First-principles data

cyclic C(CHCH₃)CHCHCHCH adsorbed on the Ru(0001) surface by rev-vdW-DF2 → ΔE_ZPE upon adsorption -0.02 eV, adsorbate net charge from Bader charge analysis -0.46 e, work function change upon adsorption at one adsorbate per 1.02 nm² -0.96 eV, ω_max of the adsorbate (harmonic) 3099 cm-1
adsorbed CH₃ on Mo(321) by rev-vdW-DF2 → ΔE_ZPE upon adsorption 0.1 eV, adsorbate net charge from Bader charge analysis -0.46 e, work function change upon adsorption at one adsorbate per 1.11 nm² -0.16 eV, ω_max of the adsorbate (harmonic) 2970 cm-1